## Ti2VO5(OH) (space group P21/c)
r2SCAN+U shifted to the HSE06 gap results
refractive index at 589 nm (at 31° from a): 2.35
refractive index at 589 nm (along b): 2.37
refractive index at 589 nm (at 28° from c): 2.51

## HfTe4Cl6 (space group No. 2)
r2SCAN+rVV10 results
elastic constant (C11): 22.6 GPa
elastic constant (C12): 10.6 GPa
elastic constant (C13): 16.4 GPa
elastic constant (C22): 34.2 GPa
elastic constant (C23): 15.2 GPa
elastic constant (C33): 24.8 GPa